We ran rev-vdW-DF2 on an ordered monolayer of the amine C8H19N (R-NH2 → RNH2*, R = octyl) on bare rutile SnO2(110) (2.33 molecules per nm², 1 per cell) (remark: this kind of calculation missed its lab check; sensitive to the slab's thickness; such tilts were far too large) and found that its angle between the chain axis and the surface normal is 68 degrees.